Calculated properties

Calculations on SnHfSe2Te2 [P3m1, No. 156] (at 3 GPa) with mBEEF yield a DOS within ~0.4 eV of EF of 0.233 states/eV per atom. Calculations on LaHO2 [P21/m, No. 11] with PBEsol yield an average La-site bond length (7 nearest neighbors) of 2.478 Å. With r²SCAN, we obtain for Ti3Nb2ZrGe2Si [Amm2, No. 38] (-2.4% biaxial strain in the (010) plane) a DOS within ~0.2 eV of EF of 0.333 states/eV per atom, an E_strain of 19.46 meV per atom and an average in-plane normal stress (+ tensile, − compressive) of -7.875 GPa. Calculations on Pb2S3 [P21/c, No. 14] with HSE06 yield a calculated Eg of 0.47 eV. With MS2, we obtain for AlCoSr2 [R3m, No. 160] (on the lattice of Sr2PdAl) a DOS within ~0.2 eV of EF of 0.965 states/eV per atom and an average vF of 3.060 10⁵ m/s. Calculations on MnP-type ZrTe [Pnma, No. 62] with PBEsol yield a DOS within ~0.2 eV of EF of 0.408 states/eV per atom. Calculations on GaInAg2O4 [P-3m1, No. 164] with HSE06 yield a volume of 13.4 Å^3/atom. With HSE06, we obtain for RhCa2 [Pnma, No. 62] a B0 of 45 GPa. Calculations on Re2Ca3O7 [I4/mmm, No. 139] with PET-MAD-S 1.6 (machine-learned potential) (remark: without LO-TO splitting) yield a highest phonon wavenumber at q = 0 (without LO–TO splitting) of 751 cm⁻¹. Calculations on MoTi3C3N [R3m, No. 160] (-1.5% biaxial strain in the (10-10) plane) with HSE06 yield a DOS within ~0.2 eV of EF of 0.282 states/eV per atom. Calculations on CaAu5Ga2 [Immm] with PBEsol (remark: without LO-TO splitting) yield a highest phonon wavenumber at q = 0 (without LO–TO splitting) of 229 cm⁻¹. With PBEsol, we obtain for a nanosheet of CrAsS4 a WF of 5.81 eV. With MS1, we obtain for PbSiGe2 [Amm2, No. 38] a DOS within ~0.2 eV of EF of 0.051 states/eV per atom. With HSE06, we obtain for PbCaBa [Pnma, No. 62] (-0.5% biaxial strain in the (100) plane) a calculated minimum direct band gap of 0.712 eV. Calculations on Ge3Se4 [C2/m, No. 12] with r²SCAN yield a formation energy of -0.14 eV atom⁻¹. With HSE06, we obtain for Al2CaSe2S2 [P-4, No. 81] a formation energy of -1.41 eV atom⁻¹.